Calculated properties

When PtSnO$_{4}$(CO$_{2}$) (space group No. 186) is calculated with r²SCAN+rVV10, the calculated smallest direct gap is 2.29 eV.